InP (indium monophosphide) [F-43m, No. 216], Be_i at the P-terminated core of the 90° Shockley partial, Burgers vector 1/6⟨112⟩, line along ⟨110⟩, glide plane (111), core structure: glide set, with the double-period reconstruction, one defect per 16.7 Å of line by r²SCAN => shortest interatomic distance from Be in the bulk crystal (charge state +2) 2.22 angstrom, net charge on the beryllium atom from Löwdin population analysis, for the bulk defect with total charge +2 1.46 e
BN (boron nitride) [F-43m, No. 216], substitutional Be on the B site at a perfect screw dislocation, Burgers vector 1/2⟨110⟩, line along ⟨110⟩, lowest-energy core found, one defect per 10.2 Å of dislocation line by r²SCAN => shortest interatomic distance from Be in the bulk crystal (charge state -1) 1.65 angstrom, net charge on the beryllium atom from Löwdin population analysis, for the bulk defect with total charge -1 1.60 e
GaN (gallium mononitride) [P63mc, No. 186], beryllium on the gallium sublattice at a threading screw dislocation with b = [0001], b = [0001], line direction [0001], lowest-energy core found, one defect every 10.4 Å along the line by r²SCAN => distance between Be and its closest neighboring atom at the core, charge +1 1.56 angstrom, q_Löwdin(Be) at the dislocation core, defect charge q = +1 1.57 e, distance of the lowest-energy site from the dislocation core centre, charge state +1 1.3 angstrom, excess Voronoi volume of its most stable site in the clean dislocation core, for charge state +1 9.0 %